First-principles data

DFT (PBEsol) gives tetragonal NbRuBa2O6 (space group P4/mmm) an E_form of -2.5 eV per atom.